Calculated properties

Within PBEsol, AlCa$_{4}$InLa$_{2}$O$_{2}$ (I4/mmm) is found to have a transverse speed of sound in a polycrystal of 3.122 km/s and an elastic Debye temperature of 360.4 K. AsHRa (R3m) was studied in TM, where its volume equals 27.8 Å³ per atom. Within LAK, Ir$_{5}$Ta (P2/m) is found to have a density of states within about 0.4 eV of the Fermi level of 0.605 states/eV per atom. BiOPSr$_{4}$ (I4mm) was studied in MACE-MPA-0+D3(BJ) (machine-learned potential), where its volume equals 28.7 Å³ per atom. AlBP$_{2}$ (Cm) was studied in LDA, where its calculated band gap equals 0.42 eV. Within r2SCAN, Al$_{2}$AsIn$_{2}$N$_{2}$P (Pmm2) (biaxially strained by +2% in the (100) plane, cell otherwise fixed) (remark: without LO-TO splitting) is found to have a highest zone-center phonon of 519 cm⁻¹. GaN$_{2}$Nb (P3m1) was studied in MS-PBEl, where its density of states within about 0.2 eV of the Fermi level equals 0.396 states/eV per atom and its mean Fermi velocity equals 3.908 10⁵ m/s. O$_{6}$SbScZn$_{2}$ (R3) (uniaxial strain ε = +2.4% along [0001]) was studied in PBEsol (remark: without LO-TO splitting), where its highest zone-center phonon equals 687 cm⁻¹.